Calculated properties

Ag<sub>2</sub>SnCl<sub>6</sub> (space group R-3, rhombohedral) | GGA-PBEsol (remark: doubtful: two programs disagree under PBEsol) | harmonic mean of the directional hole effective masses: 2.596 m_e
CaSiSeO<sub>6</sub> (space group P312, trigonal) | SOGGA11 (remark: doubtful) | harmonic mean of the directional hole effective masses: 3.601 m_e
KCaSb (space group P4/nmm, tetragonal) | r²SCAN (remark: doubtful) | harmonic mean of the directional hole effective masses: 2.253 m_e
InGaTe<sub>2</sub>S (space group Cm, monoclinic) | r2SCAN+D3(BJ) | harmonic mean of the directional hole effective masses: 0.395 m_e | highest zone-center phonon frequency of the computed cell: 319.8 cm^-1 | excess enthalpy over a mechanical mixture of Cmc21 InGaS<sub>3</sub> and Cmc21 InGaTe<sub>3</sub>: 61.23 meV per atom
PbCd<sub>3</sub>Se<sub>2</sub>S<sub>2</sub> (space group C2, monoclinic) | MS1 (remark: doubtful) | harmonic mean of the directional hole effective masses: 1.044 m_e
Cs2Bi2O5 (space group P1) | r²SCAN (remark: doubtful: this method may have relaxed the cell to another structure than the given one) | harmonic mean of the directional hole effective masses: 5.338 m_e
In<sub>4</sub>GaP<sub>4</sub>As (space group Imm2, orthorhombic) | r²SCAN | harmonic mean of the directional hole effective masses: 0.165 m_e
Al<sub>2</sub>SeSH<sub>2</sub> (space group P1, triclinic) | r2SCAN+D3(BJ) (remark: doubtful) | harmonic mean of the directional hole effective masses: 2.626 m_e
Ba<sub>5</sub>SrB<sub>2</sub>P<sub>2</sub>O<sub>6</sub> (space group P-6m2, hexagonal) | r2SCAN+D3(BJ) (remark: doubtful) | harmonic mean of the directional hole effective masses: 0.871 m_e
Mg<sub>3</sub>ZnSn<sub>2</sub>O<sub>8</sub> (space group R-3m, rhombohedral) | r2SCAN+D3(BJ) (remark: doubtful) | harmonic mean of the directional hole effective masses: 1.918 m_e
Ca<sub>2</sub>HgP<sub>2</sub> (space group I4/mmm, tetragonal) | BLYP | harmonic mean of the directional hole effective masses: 0.409 m_e | elastic stiffness c11: 80.69 GPa | elastic stiffness c12: 17.52 GPa | elastic stiffness c13: 5.89 GPa | elastic stiffness c33: 98.98 GPa
Sr<sub>2</sub>CdO<sub>3</sub> (space group Immm, orthorhombic) | GGA-PBEsol (remark: doubtful) | harmonic mean of the directional hole effective masses: 1.085 m_e
Ti2Pt2GeC (space group R3m) | LDA | harmonic mean of the directional hole effective masses: 0.547 m_e
CaIn2O4 (space group Fd-3m) | MS0 (remark: doubtful) | harmonic mean of the directional hole effective masses: 1.805 m_e
CsTlLi<sub>2</sub>Sn<sub>2</sub>S<sub>4</sub> (space group Cm, monoclinic) | GGA-PBEsol | harmonic mean of the directional hole effective masses: 0.647 m_e | G<sub>H</sub>: 6.58 GPa | VRH Young's modulus: 17.42 GPa | ν (Hill average): 0.323 | longitudinal sound velocity v<sub>l</sub> (polycrystalline): 2.347 km s⁻¹
Na2PbSnCl6 (space group R3) | TASK | harmonic mean of the directional hole effective masses: 1.329 m_e
YInAl<sub>2</sub>N<sub>4</sub> (space group I-4, tetragonal) | TPSS (remark: doubtful) | harmonic mean of the directional hole effective masses: 1.365 m_e
Ge<sub>2</sub>BiNbO<sub>6</sub> (space group R3, rhombohedral) | rVV10 | harmonic mean of the directional hole effective masses: 1.084 m_e | G<sub>H</sub>: 21.01 GPa | VRH Young's modulus: 54.38 GPa | elastic stiffness c11: 145.6 GPa | elastic stiffness c12: 72.03 GPa
Na<sub>2</sub>ScO<sub>6</sub>I (space group R-3, rhombohedral) | GGA-PBEsol | harmonic mean of the directional hole effective masses: 3.281 m_e | G<sub>H</sub>: 65.13 GPa | VRH Young's modulus: 166.7 GPa | elastic stiffness c11: 236.5 GPa | elastic stiffness c12: 77.74 GPa
CaSrBiAsO6 (space group R3) | GGA-PBEsol | harmonic mean of the directional hole effective masses: 1.573 m_e | G<sub>H</sub>: 54.05 GPa | VRH Young's modulus: 142.8 GPa | elastic stiffness c11: 236.8 GPa | elastic stiffness c12: 107.4 GPa
Ca<sub>2</sub>Y<sub>2</sub>AgAuTe<sub>6</sub> (space group Amm2, orthorhombic) | r2SCAN+D3(BJ)-ATM | harmonic mean of the directional hole effective masses: 0.399 m_e | highest zone-center phonon frequency of the computed cell: 181.6 cm^-1
CaTlO<sub>6</sub>Cl (space group P312, trigonal) | PBEsol+D3(BJ) (remark: doubtful) | harmonic mean of the directional hole effective masses: 4.990 m_e
Ga<sub>3</sub>AlN<sub>3</sub>P (space group R3m, rhombohedral) | GGA-PBEsol (remark: doubtful: the gap is so narrow that the bands may be inverted) | harmonic mean of the directional hole effective masses: 0.346 m_e
CsTaOBrF<sub>3</sub> (space group P1, triclinic) | r2SCAN+D3(BJ) (remark: doubtful) | harmonic mean of the directional hole effective masses: 5.226 m_e